{"compound": "Si(110) covered with hydrogen except at the reacting site", "system": "band of the antisymmetric Ge-H stretch of GeH3 bonded to Ge (one mode per cell) at the reacting site before the step GeH3* → GeH* + H2(g) (at two bonded surface atoms (Ge-GeH3 and Ge-H)), slab model with a cell area of 1.3 nm²", "method": "rev-vdW-DF2", "remark": "not checked against measurements", "IR intensity per cell with the field normal to the surface [km/mol]": 0.1}